First-principles data

With r²SCAN, we obtain for a Cl_As center in cubic BAs in F-43m a nearest-neighbour Cl–B distance, charge state +2 of 2.21 Å and a magnitude of the Cl displacement from its lattice site for defect charge +2 of 0.06 Å.
With r²SCAN, we obtain for a Cl_i center in BN in F-43m a nearest-neighbour Cl–B distance, charge state +1 of 1.59 Å, a nearest-neighbour Cl–B distance, charge state 0 of 1.55 Å and a nearest-neighbour Cl–B distance, charge state -1 of 1.61 Å.